crystal, space group, case, method, HSE06 depth of the valence band maximum below the vacuum level [eV], E_vac − EC (HSE06) [eV]
MgNiO3, R-3, "(0001) surface, atoms: relaxed in HSE06", "HSE06, as a correction to r2SCAN+rVV10", 9.14, 6.03